DFT results

At the r²SCAN+rVV10 level, Os(0001) on B-ended ScB2(0001) (aluminium diboride structure) shows a work of separation of 5.72 J/m², a work of adhesion (at most twice the metal's surface energy) of 5.72 J/m², a contact angle of 55 degrees and a spacing of 1.81 Å.

According to r²SCAN+rVV10, a film of hexagonal SrPd$_5$(0001) on fcc Rh(111) has a work of separation of 3.88 J/m², a shortest distance across of 2.68 Å and a contact potential of -0.12 eV.

At the r²SCAN+rVV10 level, a film of cubic ThN(100) on cubic BaF$_2$(111) (remark: this method failed a lab check: work of separation) shows a work of separation of 0.86 J/m².

At the r²SCAN+rVV10 level, Im-3m W(100) on 6H SiC(10-10) (remark: this method failed a lab check: work of separation) shows a work of separation of 6.04 J/m².

According to r²SCAN+rVV10, the LiF(110) (rock salt type)–Ir(001) interface (remark: this method failed a lab check: a work of adhesion's change between two substrates) has a work of separation of 0.70 J/m², a work of adhesion (at most twice the metal's surface energy) of 0.70 J/m² and a contact angle of 144 degrees.

At the r²SCAN+rVV10 level, a film of cubic HoTe(100) on tetragonal TiAlN$_2$(001) [rock salt (100)] shows a work of separation of 1.12 J/m², a shortest distance across of 2.67 Å and a contact potential of 1.58 eV.

According to r²SCAN+rVV10, I41/amd ZrSiO4(100) on F-43m GaSb(110) has a work of separation of 0.78 J/m², a shortest distance across of 2.00 Å and an interface dipole of -0.20 eV.

According to r²SCAN+rVV10, a film of fcc Pd(100) on cubic SrO(100) (remark: this method failed a lab check: work of separation) has a work of separation of 1.15 J/m².

At the r²SCAN+rVV10 level, the Ta-terminated Ta$_2$B(001) (CuAl2 type)–La(111) interface shows a work of separation of 2.84 J/m², a work of adhesion (at most twice the metal's surface energy) of 1.70 J/m², a contact angle of 0 degrees and a spacing of 2.81 Å.

At the r²SCAN+rVV10 level, a film of hexagonal MoSe$_2$(0001) on orthorhombic P(010) shows a work of separation of 0.35 J/m², a shortest distance across of 3.50 Å and an interface dipole of -0.06 eV.

According to r²SCAN+rVV10, a film of trigonal SiTe$_2$(01$\bar{1}$1) on orthorhombic CaH$_2$(011) (remark: this method failed a lab check: work of separation) has a work of separation of 0.42 J/m².

According to r²SCAN+rVV10, a film of cubic HfB$_{12}$(110) on orthorhombic FeB(110) has a work of separation of 3.88 J/m², a shortest distance across of 1.77 Å and a contact potential of -0.79 eV.